compound	space group	method	result
Pd₄Au₃Sn	I4/mmm, no. 139	r2SCAN	electric field gradient Vzz at Pd -4.69 ×10²¹ V/m²; EFG asymmetry (Pd) 0.09; Pd quadrupolar coupling magnitude 74.8 MHz; frequency of the uppermost Pd NQR line 22.4 MHz; electric field gradient Vzz at Sn -7.40 ×10²¹ V/m²; EFG asymmetry (Sn) 0.00
VPd₈In₂	C2/m, no. 12	r2SCAN	electric field gradient Vzz at V 1.10 ×10²¹ V/m²; EFG asymmetry (V) 0.27; V quadrupolar coupling magnitude 1.38 MHz; frequency of the uppermost V NQR line 0.294 MHz; electric field gradient Vzz at In -4.47 ×10²¹ V/m²; EFG asymmetry (In) 0.39